* clean (100) surface of TiN, reaction [C4H9O3P]H* + HfCl4 → [C4H9O3P]HfCl3* + HCl at a full inhibitor layer of butylphosphonic acid (bound by BuPO3H2 → PC4H10O3* + ½ H2; 5.6 per nm²), less one molecule per cell,, 1.78 nm² periodic slab model: r2SCAN+rVV10 (remark: not checked against measurements; the separated products may be too high) ΔE_rxn (separated reactants → separated products) 0.97 eV
* CNH* → CN* + H* on Al/Sc-terminated Al3Sc(111): RPBE//rev-vdW-DF2 (remark: not checked against measurements; the surface itself rearranges) surface reaction energy ΔE, each adsorbate in its own cell -0.36 eV
* Si(001)-(2×1):H surface with SB steps of the rebonded type, bare only at the reaction site, reaction SiHCl(g) → SiHCl* (addition to dangling bonds; the Si atom bridges the two sites) at two neighbouring rebonded atoms at a step's foot (bare Si and bare Si), 4.73 nm² simulation cell: HSE06-D3(BJ)//r2SCAN+rVV10 (remark: not checked against measurements) reaction energy relative to the separated reactants -3.83 eV
* SiHOH(a) → OH(a) + SiH(a) on the molybdenum (110) surface: RPBE//rev-vdW-DF2 (remark: not checked against measurements) surface reaction energy ΔE, each adsorbate in its own cell -0.05 eV
* Al(CH3)2Br* → Al(CH3)2* + Br* step on the Al-terminated γ-TiAl(110) slab: rev-vdW-DF2 (remark: this method puts whole depositions too far uphill) surface reaction energy ΔE, each adsorbate in its own cell 0.31 eV
* the reaction CH3NCH2* → CH3NCH* + H* on Ni/Si-terminated NiSi(010) (axes b < a < c): optB88-vdW//rev-vdW-DF2 (remark: not checked against measurements) surface reaction energy ΔE, each adsorbate in its own cell 0.20 eV
* dissociation of adsorbed AlF3 into AlF2* and F* on Al-terminated RuAl(100): optB88-vdW//rev-vdW-DF2 (remark: this method puts whole depositions too far uphill) surface reaction energy ΔE, each adsorbate in its own cell 0.61 eV
* bare Cu(111) slab, reaction RuCp2 → C10H9Ru* + H* (by C-H scission; RuCp2 = bis(cyclopentadienyl)ruthenium) at a full inhibitor layer of aniline (bound by aniline → C6H6N* + ½ H2; 5.4 per nm²), less one molecule per cell,, 1.48 nm² periodic slab model: r2SCAN+rVV10 (remark: not checked against measurements) reaction energy to the adsorbed products, relative to the separated reactants 1.98 eV